Computed values

Q: What does HSE give for tellurium-site iodine (I_Te) in Sc6CuTe2 [P-62m, No. 189] (1/6 substitution)?
A: The ΔE_sub is 1.49 eV.

Q: What does HSE give for Zr substituting for Hf in Hf2Ni3Cu4 [C2/m] (1 in 8) (remark: doubtful: it includes the strain energy of another functional's geometry)?
A: The ΔE_sub is 0.03 eV.